Simulation summary

CsIr2Si2 (cesium iridium silicide) (space group #70), (111) surface plane; DFT (r2SCAN); surface energy γ: 0.5 J/m²
Cl–Si(O)–Si–Cl dimers; VASP (PBE, half hole); 2p core-level shift (CLS) of the right-hand silicon atom: 0.66 eV
intermetallic RuIr (space group #51); DFT (r2SCAN); formation energy from the elements: -0.1 eV atom⁻¹
LiIrTe2 (lithium iridium telluride) (space group #164), face: (0 0 1); PET-OMat, on slabs that it relaxed and DFT didn't; weighted surface energy of the Wulff shape (slabs relaxed by MLIP only): 0.45 J/m²; area fraction of the dominant facet family in the Wulff shape (slabs relaxed by MLIP only): 38 %; flatness of the Wulff polyhedron from surface slabs optimised solely by an ML potential: 1.96; equilibrium morphology elongation from slabs optimized solely with a machine-learned force field: 1; sphericity of the equilibrium crystal shape (MLIP-only slab relaxation): 0.85; Wulff-shape A_{001}/A_total (MLFF-only slab relaxation): 30 %
CdSb2O6 (space group P-31m); r2SCAN+rVV10; volume: 13 Å³/atom
HfNH (space group R-3m); r2SCAN+rVV10; density: 10.20 g/cc; formation energy with respect to competing phases: 81 meV atom⁻¹; cohesion energy: 5.90 eV atom⁻¹
MgSnI4 (magnesium tin iodide) (space group #12); DD-r2SCANH with spin-orbit coupling; DD-r2SCANH minimum direct gap minus fundamental gap: 0.15 eV
GaAs containing 10^17 Zn atoms/cm³, grown at 800 °C and anion richness 0 (0 = anion-poor, 1 = anion-rich); HSE (33% exact exchange) defect energies with PBEsol corrections in mass action (remark: an upper limit); log₁₀ of the charge carried by compensating defects in e per cm³: 12